Calculated properties

In dangling bond (backed by two As and one O) with added Cl near the interface of HfO2 on In-terminated InAs(001), 0.2 Å from interface 1 into the InAs, whose upper (001) face is cation-terminated and abuts HfO2 by hybrid DFT (HSE06) (remark: one site in one model; shallow levels aren't counted; a lower structure may be missing; the passivant also bonds to other atoms) → stable charge state q for EF anywhere in the InAs band gap 0.00 e